Calculated properties

* β-strontium disilicide, v_Si×, supercell of 30 atoms: r2SCAN+rVV10 density of states within about 0.4 eV of the Fermi level 0.318 states/eV per atom
* orthorhombic TiHfC (Cmmm), (100)-oriented surface, 14.1 Å thick film: DFT (PBE) mean distance to the nearest neighbour 2.165 Å, distance between the film's outermost nuclei 13.18 Å, shortest distance between two atoms 2.048 Å
* anatase-type zirconia (I4_1/amd), P_O, 1 out of 20: DFT (PBEsol) net spin moment of the cell 1 μB, largest spin moment on one atom 0.307 μB
* B2 NiAl (Pm-3m), (110) surface, 8.0 Å film: EAM (force field) surface energy 1.88 J/m²
* CoNiGe4 (R-3m), neutral Co vacancy, 24-atom cell, from the pure elements: PET-OMat-S (machine-learned potential) defect formation energy 1.39 eV
* triclinic PtIr7 (P-1), Au_Pt, 1 out of 4: DFT (r2SCAN) density of states within about 0.4 eV of the Fermi level 0.994 states/eV per atom
* monoclinic Al5GaAs6 (Cm), S_As (site 1 of 6), 1 out of 18: DFT (r2SCAN) computed widest gap near the Fermi level 1.803 eV, computed gap between filled and empty levels 0.000 eV
* Hf2ZrC3 (P-3m1), (10-10) surface, 5.7 Å film: DFT (PBE) work function 4.05 eV
* monoclinic BiSn2Sb3Te8 (Cm), two-dimensional crystal, 2-layer stack: rev-vdW-DF2 computed band gap 0.38 eV
* monoclinic ordered Mg0.4Hg0.4Zn0.2Te (Cm), (010)-oriented surface, 4.5 Å thick film: WC (remark: doubtful: it includes the strain energy of another functional's geometry) surface energy 0.28 J/m²
* trigonal AlGaInAs3 (P3m1), (11-20)-oriented surface, 8.2 Å thick film: revTPSS computed smallest direct gap 1.418 eV
* monoclinic Al5Cu4Ag (Cm), (010)-oriented surface, 4.1 Å thick film: PBEsol+D3(BJ) (remark: doubtful) density of states within about 0.2 eV of the Fermi level 0.389 states/eV per atom
* c-silicon, (001)-oriented surface, H-passivated thin film, t = 12.3 Å: DFT (LDA) ionization potential 5.06 eV
* 2H-gallium arsenide: HSE06@PBE computed smallest direct gap 0.748 eV [expt.: GaAs (sphalerite, F-43m): band gap 1.43 eV (at Γ)]
* cubic CdAuSb (F-43m), (110)-oriented surface, 4.7 Å thick film: DFT (PBE) surface energy 0.45 J/m²
* monoclinic Sn2ZrS3Se3 (Cm): DFT (LDA) (remark: doubtful: the gap is so narrow that the bands may be inverted) mean electron mass 0.69 electron masses